Computed values

Q: What does DFT-r2SCAN give for the (001) surface plane of Zr₃As [P4/nmm]?
A: The surface energy γ is 0.61 J m⁻².

Task: estimate the DFT-r2SCAN result for Ni₅Pt₃ [Immm].
Answer: cell volume per atom 12.5 Å³/atom

Task: estimate the DFT-PBEsol result for the (210) surface of BaSO4 [Pnma].
Answer: ionisation energy 6.95 eV

Task: estimate the DFT-r2SCAN result for CsCu₂PS₄ [Pmn2₁].
Answer: formation energy -0.60 eV per atom

Task: estimate the DFT-r2SCAN result for the (001) surface of MgZr2O5 [C2/c] (remark: may be polar).
Answer: surface energy γ 1.94 J m⁻²

Task: estimate the DFT-HSE06 result for YB₃O₆ [Ibam].
Answer: computed band-gap energy 6.91 eV

Q: What does DFT-r2SCAN give for ZnAl₂As₂Te [C222₁]?
A: The formation energy is -0.56 eV per atom.

Q: What does r2SCAN+rVV10 give for RbSbS₃ [Pca2₁]?
A: The magnetization M is 0.00 μ_B/atom.

Task: estimate the DFT-r2SCAN result for LaNiSb [P6₃/mmc].
Answer: elastic shear modulus 34 GPa and modulus of elasticity 91 GPa

Q: What does r2SCAN+rVV10 give for HfZr₂N₃ [I4/mmm]?
A: The cell volume per atom is 11.8 Å³/atom.

Task: estimate the r2SCAN+rVV10 result for Tl(SO4)F [C2/c].
Answer: electron density-of-states effective mass 0.80 m_0, density of states effective mass of holes m_dh 2.99 m_0, smallest vertical gap to the next band up among states near the conduction band edge 1.40 eV, effective electron mass m_n* in the direction of lowest mass 0.67 m_0, electron effective mass in the heaviest direction 0.93 m_0 and splitting between the spin-up and spin-down conduction band minima 0.00 eV

Task: estimate the r2SCAN+U result for Ca₂Fe₂O₅ [R-3m].
Answer: magnetization M 0.00 μ_B/atom

Task: estimate the DFT-r2SCAN result for Li₂LaOs₂O₇ [Cmc2₁].
Answer: formation energy -1.92 eV per atom

Task: estimate the DFT-r2SCAN result for the (221) surface plane of ZrIr₂Pt [P4/mmm].
Answer: surface energy γ 2.72 J m⁻²

Task: estimate the DFT-r2SCAN result for a neutral S vacancy in KBa3SiS3 [I-43m] (S-rich).
Answer: formation energy 4.92 eV

Task: estimate the DFT-r2SCAN result for K₃Sr₅Ge₄Ta₄O₂₄ [P-6m2].
Answer: crystal density 6.57 g/cm^3, decomposition energy (negative if stable) 71 meV per atom, energy of cohesion 5.89 eV per atom and density of states at the Fermi energy 0.17 per eV per atom